First-principles data

In3Ga3AsPSb4 (Cm, monoclinic) by PBE0 (remark: doubtful: it includes the strain energy of another functional's geometry) => E_mix (ref. In3Ga3As2Sb4 and In3Ga3P2Sb4, both Cm) 2.832 meV atom⁻¹